DFT results

crystal; case; functional; remark; Arrhenius activation energy of the reaction from the adsorbed state (250 °C) [eV]; log10 of the rate constant of the reaction from the adsorbed state in s⁻¹ (250 °C); log10 of the reverse rate constant in s⁻¹ (250 °C); log10 of the reaction probability per collision (250 °C)
a-HfO2 with a surface OH coverage of 6.7 per nm²; "reaction O-H* + Hf(MeCp)2Me(OMe) → O-Hf(MeCp)2(OMe)* + CH4 (Hf(MeCp)2Me(OMe) = methoxo(methyl)bis(methylcyclopentadienyl)hafnium) at a full inhibitor layer of acetylacetone (enol) (bound by Hacac + OH* → C5H7O2* + H2O; 3.3 per nm²), less one molecule per cell,, 1.19 nm² cell, gas at 10 Pa"; transition-state theory on rev-vdW-DF2//r2SCAN+rVV10; "not checked against measurements; an unconfirmed saddle; one patch of a glass that a learned potential made; with estimated vibrations"; 1.85; -7.8; -6.5; -20.3